Calculated properties

[an optimally tuned hybrid (PBE-based, with a spin-orbit correction)] wakefieldite (yttrium orthovanadate): theoretical lowest direct band gap minus fundamental band gap from the optimally tuned hybrid = 0.00 eV
[HSE06+D3] NiZrSe5 [P21/m]: site magnetic moment (max.) = 0.57 μ_B, saturation magnetic polarisation J_s = 0.00 T
[r2SCAN] monoclinic Hf₂ZrN₄ [C2/m]: density ρ = 8.99 g/cm3, energy of cohesion = 7.21 eV per atom
[BEEF-vdW] Cu4AlTe5 [I-4]: V/N = 27.3 Å³/atom
[r2SCAN] orthorhombic TiNb₂Fe₆Sn₃ [Immm]: site magnetic moment (max.) = 2.14 μ_B, saturation magnetic polarisation J_s = 0.00 T, abs(P(E_F)) = 0.00 %
[r2SCAN] trigonal Co₂Hf₂NbN₅ [P3̄m1]: density ρ = 8.32 g/cm3, energy above the lowest-energy combination of other phases = 164 meV per atom, energy of cohesion = 6.25 eV per atom, electronic DOS g(E_F) = 0.17 per eV per atom
[r2SCAN+rVV10] monoclinic ScTeI₇ [C2/m]: E_f = -0.70 eV per atom
[r2SCAN] orthorhombic Mn₇C [Cmmm]: density ρ = 6.14 g/cm3, energy above the lowest-energy combination of other phases = 19 meV per atom, energy of cohesion = 3.80 eV per atom, electronic DOS g(E_F) = 0.58 per eV per atom
[r2SCAN] orthorhombic BiOsO₄ [Cmcm]: net spin moment = 0.00 Bohr magnetons per atom
[r2SCAN+rVV10] tetragonal tellurium monoxide [P4₂/mnm]: theoretical electronic band gap = 0.00 eV
[r2SCAN+U+rVV10] monoclinic FeSnSe₂O₆ [P2₁/c]: net spin moment = 0.00 Bohr magnetons per atom
[HSE06] hexagonal RbKBa₅MgFe₄W₂O₁₉ [P6₃mc]: theoretical minimum direct energy gap = 3.45 eV
[r2SCAN] monoclinic SrAu₅Al₂As [P2₁/m]: E_f = -0.53 eV per atom
[r2SCAN+U] monoclinic NaFeGa₄O₈ [Pm]: elastic shear modulus = 73 GPa, Young's modulus = 193 GPa
[r2SCAN+U] monoclinic iron orthotitanate [C2/m]: bulk modulus = 175 GPa; vs lab value: Fe2TiO4 (spinel, Fd-3m): bulk modulus = 147 GPa
[G0W0@r2SCAN] trigonal VAs₂O₆ [P3̄1m], start: r²SCAN: r2SCAN+G0W0 band gap = 1.96 eV, G0W0/r2SCAN lowest spin-allowed direct bandgap = 2.01 eV, splitting between majority- and minority-spin conduction band minima in r²SCAN-based G0W0 = 0.00 eV, valence band edge spin splitting (G0W0 on r2SCAN) = 0.00 eV
[PBEsol+DMFT at 600 K] trigonal MnSi₂B₂O₈ [P3̄], double counting: following, bands: pbesol, kelvin: 600: magnetic-ion character at the poorer band edge in DMFT, set to 0 if gapless or if a wide band determines the gap = 71 %
[PBEsol+DMFT at 600 K with a fixed double counting, paramagnetic] tetragonal Mn₂CuAl₃ [P4/mmm], double counting: fixed, bands: pbesol, kelvin: 600: charge gap of the paramagnetic DMFT solution = 0.0 eV, maximum persistent local moment μ_loc (one Cartesian component, paramagnetic DMFT) = 2.56 μ_B, highest DMFT-calculated instantaneous local moment along the quantization axis = 2.96 μ_B
[r2SCAN+rVV10] monoclinic Mg₂VSe₄F [C2/m]: V/N = 20.1 Å³/atom
[r2SCAN] Mn2SnGe [P21/m] (remark: the magnetic order is undecided): net spin moment = 1.58 Bohr magnetons per atom
[r2SCAN] orthorhombic ZrSi₃ [Cmcm]: E_f = -0.35 eV per atom
[r2SCAN+rVV10] hexagonal Ag₃Ga₂P₃ [P6₃]: V/N = 19.6 Å³/atom
[r2SCAN+rVV10] TlBiSe2 [P63/mmc]: E_f = -0.50 eV per atom
[r2SCAN] (0001)-oriented trigonal MnCu₄Ga surface [P3̄m1]: surface formation energy = 1.05 J m-2